First-principles data

Calculations on the O_{i}–O_{i} center in monoclinic hafnium oxide (lowest formation energy configuration for each q) with DD-r2SCAN (remark: not checked against measurements) yield a relaxation volume in charge state +2 with the Fermi level at the valence band maximum of 8.1 Å^3, a relaxation volume for q = +2, EF at the CBM of 10.6 Å^3, a linear strain dependence of the formation energy under in-plane biaxial tension on (001), defect charge +2, Fermi level pinned at the valence band edge of -81 meV/% and a linear coefficient of E_f(ε) for uniaxial stress in the [100] direction, ε > 0 in tension, charge state +2, εF at the VBM of -3 meV/%.